Calculated properties

cubic ZnGa2O4(100)/cubic SrS(100) heterostructure
functional: r2SCAN+rVV10 with HSE06 band edges
valence-band offset (ZnGa2O4 minus SrS): -2.12 eV
conduction-band offset (ZnGa2O4 minus SrS): -1.12 eV

CaSc2Te4 in Pnma, No. 62
functional: r2SCAN meta-GGA
G: 24 GPa
Young modulus: 61 GPa

cubic KCl(100)/cubic GaSb(100) heterostructure
functional: r2SCAN+rVV10 with HSE06 band edges
valence-band offset (KCl minus GaSb): -4.21 eV
conduction-band offset (KCl minus GaSb): 1.77 eV

GaSe/WS2 heterobilayer
functional: r2SCAN+rVV10 with HSE06 band edges
conduction-band offset (GaSe minus WS2): 0.433 eV

P4/nmm Ba2OTe(001) on P63/mmc MoTe2(0001)
functional: r2SCAN+rVV10 with HSE06 band edges
valence-band offset (Ba2OTe minus MoTe2): 0.239 eV
conduction-band offset (Ba2OTe minus MoTe2): 1.45 eV

pyroxene-type BiGaO3(100) with a tetragonal HfO2(001) overlayer
functional: r2SCAN+rVV10
work of separation (WoS): 2.09 J/m^2
minimum atom–atom distance between film and substrate: 2.16 Å
interface dipole: 2.20 eV

face-centered cubic Ag(111) with a cubic TiRu(111) overlayer
functional: r2SCAN+rVV10
work of separation (WoS): 2.85 J/m^2
minimum atom–atom distance between film and substrate: 2.57 Å
CPD: -0.223 eV

cubic MgPd(111)/wurtz-stannite Cu2HgSiSe4(010) Schottky contact
functional: r2SCAN+rVV10 with HSE06 band edges
remark: this method failed a lab check: a barrier's change between two metals on one substrate
electron barrier height: 0.0615 eV
hole barrier height: 0.978 eV

body-centered cubic V
functional: r2SCAN+rVV10
work of adhesion W_ad on MgO(001) (r2SCAN+rVV10): 2.52 J/m^2
r2SCAN+rVV10 interface energy with MgO(001): 1.66 J/m^2
ratio of work of adhesion to work of cohesion for the interface with MgO(001) (DFT, r2SCAN+rVV10): 0.43

P6/mmm SrAg5(11-21) on Pm-3m HoHg(100)
functional: r2SCAN+rVV10
work of separation (WoS): 2.29 J/m^2
minimum atom–atom distance between film and substrate: 2.81 Å
CPD: 0.233 eV

I-42m Cu2CdSnTe4(101) on Pnma GeSe(001)
functional: r2SCAN+rVV10
work of separation (WoS): 0.431 J/m^2
minimum atom–atom distance between film and substrate: 2.65 Å
interface dipole: 0.352 eV

hexagonal WN(10-10) with a hexagonal WC(10-10) overlayer
functional: r2SCAN+rVV10
minimum atom–atom distance between film and substrate: 2.14 Å
CPD: 0.428 eV

cubic ErNiSb(110) with an α-Ti3SiC2(10-12) overlayer
functional: r2SCAN+rVV10
minimum atom–atom distance between film and substrate: 1.88 Å
interface dipole: 0.949 eV

monoclinic TaON(100)/cubic MgS(100) heterostructure
functional: r2SCAN+rVV10 with HSE06 band edges
valence-band offset (TaON minus MgS): -0.173 eV
conduction-band offset (TaON minus MgS): -0.931 eV

Fm-3m Al(110) on Cmc21 Ag2GeS3(100)
functional: r2SCAN+rVV10
minimum atom–atom distance between film and substrate: 2.25 Å
interface dipole: -0.675 eV

tetragonal Pb2ZrTiO6(110) [perovskite (100)] with a face-centered cubic Ag(100) overlayer
functional: r2SCAN+rVV10
minimum atom–atom distance between film and substrate: 2.42 Å
interface dipole: 1.19 eV